Simulation summary

Formula  Space group  Functional  Result
Sc6Zn5  Immm  r2SCAN meta-GGA  colour CIELAB (L*) 74; colour CIELAB (a*) -1; colour CIELAB (b*) -3; colour CIELAB (C*) 3
Sr2Zn3O5  Immm  r2SCAN meta-GGA  mean Bader charge (Sr) 1.59 e; mean Bader charge (Zn) 1.23 e; mean Bader charge (O) -1.38 e
ordered Cs1.5Li0.5MgBr4  P-3m1  r2SCAN+rVV10  mean Bader basin volume (Cs) 39.9 Å³; mean Bader basin volume (Li) 4.0 Å³; mean Bader basin volume (Mg) 6.3 Å³; mean Bader basin volume (Br) 44.6 Å³
Au13Pd2  P-1  r2SCAN meta-GGA  resistivity times mean free path along worst axis 12.5 ×10⁻¹⁶ Ω m²